According to GGA-PBEsol, a neutral Mn vacancy (site 2 of 5) in Mn14FeCo (space group P4/mmm, #123) (32-atom cell, from the pure elements) (remark: doubtful: two programs disagree under PBEsol) has a defect formation enthalpy ΔH_f of 2.68 eV.
At the r2SCAN+SOC level, substitutional Au on the Pd site in Ca2PdNi3As4 (space group P-4m2, #115) (1 in 4) shows a density of states within about 0.4 eV of the Fermi energy of 0.509 states/eV per atom.
At the GGA-PBEsol level, W2CoPt (space group I4/mmm, #139) shows a calculated bandgap of 0.00 eV.
At the r2SCAN meta-GGA level, Hf5TaFe4 (space group P4/mmm, #123) shows a minimum optical phonon frequency ω_min at the Γ point (imaginary modes negative) of 46.34 1/cm.
At the PET-OMAD-S (machine-learned potential) level, the (010) surface of PtPdSi (space group Amm2) (3.7 Å film) shows a surface energy σ of 1.99 J m-2.
At the HSE06 hybrid DFT level, the (10-10) surface plane of Zr3NiCu2Al3 (space group P-62m, #189) (11.2 Å film) shows a density of states within about 0.2 eV of the Fermi energy of 0.341 states/eV per atom.
According to r2SCAN meta-GGA, Ti2GeWC4 (space group Cm) has a calculated bandgap of 0.00 eV.
At the GGA-PBEsol level, a neutral N-on-C antisite in Ti6CN (space group P-31c) (48-atom cell, from the pure elements) shows a defect formation enthalpy ΔH_f of -2.50 eV.
At the SCAN+rVV10 level, HfTiS4 (space group C2/m) (remark: doubtful) shows an average electron effective mass of 0.58 m0.
According to AM05, a neutral Sb vacancy in Ga4PAs2Sb (space group Amm2, #38) (32-atom cell, from the pure elements) (remark: doubtful: it includes the strain energy of another functional's geometry) has a defect formation enthalpy ΔH_f of 1.98 eV.
According to r2SCAN+rVV10, the (11-20) surface plane of NiCuF6 (space group R-3, #148) (7.3 Å film) (remark: doubtful) has a CBM depth below vacuum of 8.73 eV.
At the revTPSS level, a neutral As vacancy (site 3 of 4) in Al3PAs2 (space group Pm) (48-atom cell) shows a net spin magnetisation per cell of 1 μ_B and a maximum local spin moment of 0.094 μ_B.
At the r2SCAN meta-GGA level, Pb3Sn3Te2Se4 (space group Cm, #8) (remark: doubtful: it includes the strain energy of another functional's geometry) shows an excess enthalpy over a mechanical mixture of P-3m1 PbSnTe2 and P-3m1 PbSnSe2 of 13.31 meV atom⁻¹.
According to HSE06 hybrid DFT, the (010) surface plane of Ag2CdSiS3Se (space group Cm, #8) (15.7 Å film) has a calculated bandgap of 2.25 eV.
According to GGA-PBEsol, La3AuGa2 (space group P4/mmm, #123) has a V/N of 25.5 Å3/atom.
At the r2SCAN meta-GGA level, ZrGa2Al (space group I-4m2, #119) shows a density of states within about 0.4 eV of the Fermi energy of 0.285 states/eV per atom.